Calculated properties

Within r2SCAN on HSE06 geometries, a carbon atom occupying a boron lattice site paired with a carbon atom occupying a boron lattice site in h-BN (at the measured lattice, charge +1, spin 1/2, about C2v symmetry, nucleus: B with 3 N at 1.44 to 1.47 Å, 2.5 Å from the atom with the most spin, mean of 2 alike) is found to have an e²qQ/h for ¹¹B of 3.52 MHz and a N↑ − N↓ in the atom's Voronoi cell of 0.024 electrons.